Simulation summary

1. amorphous SiO2 with 4.1 OH per nm², Si atom (in H8NSi3; bonded to 3 H and N; one of 2 alike) of the adsorbed product of the step O-H* + SiH3(NSi2H6) → O-SiH2(NSi2H6)* + H2, coverage 0.69 per nm²: r2SCAN ΔSCF on r2SCAN+rVV10 geometries (remark: not checked against measurements; one small patch, and a learned potential made the glass; the surface is metastable, as it has a lower form; the product may have lower forms) chemical shift of the silicon 2p3/2 binding energy relative to silicon bound to 3 H and N in SiH₃(NSi₂H₆) vapour -0.51 eV, initial-state part of the Si 2p3/2 shift (relative to Si bonded to 3 H and N in gaseous SiH3(NSi2H6)) 0.24 eV, final-state (screening) part of the Si 2p3/2 shift (relative to Si bonded to 3 H and N in gaseous SiH3(NSi2H6)) -0.75 eV
2. fluorine-passivated β-Ga₂O₃(010) with 11.6 fluorine atoms per nm², top Ga atom (originally bonded to 3 F and 2 O) carrying 1 Cl (the surface has 1 F fewer), simulation cell with a 1.37 nm² cross-section parallel to the surface: r2SCAN+rVV10 (remark: the surface is metastable, as it has a lower form) Bader net atomic charge (NAC) of Ga 2.01 e, outward shift of the Ga atom 0.03 angstrom, bond length from the Ga atom to its nearest bonded surface atom 1.85 angstrom, number of remaining Ga–surface bonds 4
3. ZrO2 (space group Pca21), B on Zr's site: DD-RSH-CAM minimum B–O interatomic distance in charge state +3 1.34 angstrom, distance of the B atom from the lattice site, charge +3 1.24 angstrom, minimum B–O interatomic distance in charge state +2 1.41 angstrom, distance of the B atom from the lattice site, charge +2 1.17 angstrom, minimum B–O interatomic distance in charge state +1 1.46 angstrom, distance of the B atom from the lattice site, charge +1 1.01 angstrom
4. In₃Pt₂ (space group No. 164), geometry optimized at the r²SCAN level: HSE06 + Boltzmann transport with a constant mean free path (remark: the same calculation in r2SCAN missed its lab check) Hall carrier concentration nH at 295 K (from the magnitude of the mean RH) 1.46 ×10²² cm⁻³, Hall mobility per nm of mean free path at 295 K 2.34 cm²/(V s)
5. wurtzite ZnO (space group P63mc), Mg on Zn's site next to interstitial H, charge +1, atom: Mg with 4 O at 1.94 to 2.00 Å, part of the defect: HSE06 ΔSCF on r2SCAN geometries (remark: such values missed their lab check, which had only other elements; the frozen core may make Mg's shifts 10 to 20% too large) Mg 2p binding energy minus that of magnesium substituting for zinc in charge state 0 0.71 eV
6. Mo(110), with half a layer of O in threefold hollows (2×1), band of the antisymmetric Mo-O stretch of O bonded to three Mo (the higher in wavenumber of 2 such; 8 modes per cell), cell covering 1.1 square nanometres: r2SCAN+rVV10 (remark: such values missed their lab check in r2SCAN+rVV10) lowest harmonic frequency in the band 447 cm⁻¹, ν̃_harm of the band's highest-wavenumber component 483 cm⁻¹
7. clean Si0.5Ge0.5(001)-2×1, band of the bend of SiH bonded to two Ge and Si (2 modes per cell) at the reacting site after the step SiH2Cl2(g) → SiHCl2* + H* (at the two atoms of one dimer (bare Si and bare Si)), cell covering 2.5 square nanometres: PBEsol (remark: the product may have lower forms) intensity-weighted average harmonic wavenumber 574 cm⁻¹
8. the first intermediate in the aqueous cleavage of the Si-N bond of Si(NHSiH3)2(OH)-NHSiH3 (a cluster model of silicon nitride) by HF with H3O⁺, 3 further explicit waters, etchant at 1 mol/L, its parts already together, associative path; at this point: adduct: ωB97M-V/SMD//B3LYP-D4 Si-N Wiberg bond order (bond to the leaving group) 0.43, IAO-derived charge of the silicon center 1.78 e, leaving N atom charge (IAO) -0.94 e, Wiberg bond index of the newly formed Si–F bond 0.45
9. the gas-phase reaction RuO → Ru + O: ωB97M(2)//PBE0-D3(BJ) (remark: not checked against measurements; spin-orbit coupling is treated only roughly) BDE_298 473.1 kJ mol⁻¹
10. zinc blende GaN with Er on 16.7% of the cation sites, stress-free, one quasi-random Ga40Er8N48 cell: HSE06 on r2SCAN+rVV10 geometries (remark: not checked against measurements) ΔE vs. wurtzite (B4) 49.9 meV per formula unit
11. β-Si₃N₄(0001) with mixed OH/NH termination (6.0 and 6.0 groups per nm², respectively), reaction Mo(C6H6)2 → Mo(C6H6)* + C6H6, cell footprint 1.50 nm²: rev-vdW-DF2//r2SCAN+rVV10 (remark: r2SCAN+rVV10 missed its lab check on barriers; a lower path may exist; from a constrained structure, not a true saddle; the slab has a lower form) reaction barrier from the adsorbed state 2.94 eV
12. free-standing (010) slab of nonpolar orthorhombic (Pbcn) HfO₂ with 6 cation layers, Miller indices referred to a 4.9 × 5.7 × 5.2 Å cell, clean surface: r2SCAN+rVV10 (remark: not checked against measurements) surface stress component parallel to the 4.90 Å lattice vector (positive = tensile) 1.07 N/m, surface stress component perpendicular to the 4.90 Å axis (positive in tension) 3.45 N/m, magnitude of the surface shear stress along the 4.90 Å cell edge 4.57 N/m
13. deprotonation of [Ge(C₂H₃O₂)(OH)₃(H₂O)] to [Ge(C₂H₃O₂)(OH)₄]⁻ and H⁺ in aqueous solution, ligand, in any protonation state: acetate: r2SCAN-D4/SMD//B3LYP-D4 with 12 explicit outer waters (remark: the same calculation in ωB97M-V/SMD missed its lab check; the method's mean absolute error on like measurements is 2.6 log units) pKa value at 25 °C 2.8
14. TiN(111) with a full monolayer of O at the next-layer N lattice sites and 1/3 ML H bonded to O, 3-hexyne adsorbed, cell footprint 0.93 nm²: transition-state theory on optB88-vdW//r2SCAN+rVV10 (remark: not checked against measurements) Arrhenius desorption activation energy of the intact molecule at 250 °C 0.87 eV, log10 of the molecular desorption rate constant in s⁻¹ at 150 °C 6.9, log10 of the molecular desorption rate constant in s⁻¹ at 250 °C 8.9, log10 of the molecular desorption rate constant in s⁻¹ at 350 °C 10.2, log10 of the molecular desorption rate constant in s⁻¹ at 450 °C 11.1
15. dissociative electron attachment to gas-phase Ir(O₂CH) giving Ir⁻ + O₂CH: CCSD(T)//ωB97X-D3(BJ) (remark: not checked against measurements; a ground state's spin is unsure) thermochemical threshold at 0 K 1.64 eV
16. β-SiC, Hf_C center, neutral charge state, relaxed off-site Hf, interstitial-vacancy-like configuration: PBEsol (remark: from a small supercell, whose images affect the defect strongly) on-site IFC of Hf (softest axis) 12.6 eV/Å², intermediate principal on-site spring constant k_mid of hafnium 33.1 eV/Å², maximum principal value of the onsite force-constant tensor Φii of the hafnium atom 33.1 eV/Å²
17. one Fe atom on free-standing monolayer 1H-WS2 with two neighbouring empty S columns: rev-vdW-DF2 on r2SCAN+rVV10 geometries (remark: not checked against measurements; assumes that the spin changes freely) out-of-plane migration barrier through the layer from the landing site 1.77 eV
18. Mo_Ti substitutional defect in amorphous TiB₂, averaged over sites: RPBE on r2SCAN geometries (remark: not checked against measurements; a learned potential made the glass; some hops differ from the host atom's; sites were chosen for an easy hop of the host's atom) solute–vacancy binding energy for an adjacent Ti vacancy (positive = attraction) 0.01 eV, difference in vacancy-mediated diffusion activation energy from Ti self-diffusion, taken as barrier difference less vacancy binding energy 0.68 eV
19. bare α-Al2O3(0001), surface Al atom (bonded to H and 3 O; 0.7 Å above the adsorbate-free surface's top heavy atom) beside reacted SiH2I2 (split into SiH (on O), H (on Al) and 2 × I (on Al)), coverage 0.73 per nm²: HSE06 ΔSCF on r2SCAN+rVV10 geometries (remark: its lab check passed, but had no case like this; other products may be lower) Al 2p3/2 BE shift from the substrate signal -0.92 eV
20. clean Cu(111) surface, p-toluidine adsorbed, cell footprint 0.88 nm²: r2SCAN+rVV10 dipole moment change per cell upon adsorption (positive end outward = positive) 0.65 e Å, adsorbate-induced work function shift -1.33 eV, ΔZPE for adsorption 0.03 eV, ΔS_ads^harm at 250 °C, 1 bar -185 J/(mol K)
21. Zr₃Si (space group No. 86): r2SCAN+rVV10//rev-vdW-DF2 (remark: not checked against measurements) Gibbs free energy of formation at 200 °C (harmonic approximation) -0.607 eV per atom, Gibbs free energy of formation at 300 °C (harmonic approximation) -0.605 eV per atom, Gibbs free energy of formation at 400 °C (harmonic approximation) -0.602 eV per atom
22. cyclo[CCH2CH2CHCHCH2CH2CH] adsorbed on Ir(111) precovered with 3.9 C per nm², 1.03 nm² of surface per periodic cell: rev-vdW-DF2 (remark: this method missed its lab check on clean surfaces; the layer rearranges into a higher form than its reference, and a lower one may exist; the search may have missed a lower arrangement of the layer) formation energy referenced to gas-phase CH₄ and H₂ 6.91 eV, ΔΔE_ads vs. clean surface (positive = weaker binding) 0.72 eV
23. amorphous InGaZnO4, O atom (bonded to 1 In, 2 Ga and 1 Zn; 3.63 Å from the defect) at interstitial H (charge -1; as a hydroxyl; nearest metals Zn at 2.4 Å, Ga at 2.7 Å, In at 2.8 Å, In at 2.9 Å and Zn at 3.3 Å): HSE06 on r2SCAN geometries (remark: such values missed their lab check; a learned potential made the glass; metals trap two of the electrons, and in HSE06 such forms are almost never as stable as charge +1; includes a lasting rearrangement of the glass) ¹⁷O NMR quadrupolar coupling parameter C_Q 2.57 MHz
24. gas-phase dissociative ionization e⁻ + CrO2HEt → CrO2H + C2H5⁺ + 2 e⁻: r2SCAN-D4//ωB97X-D3(BJ) (remark: not checked against measurements; the double hybrid and the other functionals disagree) thermochemical threshold at 0 K 10.76 eV